- PuK2Cl6 (space group C2/m): PBEsol shortest distance between two atoms 2.567 Å
- Sr5AgO6 (space group C2/m): r2SCAN shortest distance between two atoms 2.428 Å
- TiNi martensite: r2SCAN shortest distance between two atoms 2.518 Å
- ZnRbI3 (space group C2/m): HSE06 shortest distance between two atoms 2.581 Å
- CrAs2 (space group C2/m): r2SCAN shortest distance between two atoms 2.416 Å
- VZn2O4 (space group C2/m): PBEsol shortest distance between two atoms 1.864 Å
- Zr5CaN6 (space group C2/m): r2SCAN shortest distance between two atoms 2.259 Å
- Ga4SiO8 (space group C2/m): HSE06 shortest distance between two atoms 1.717 Å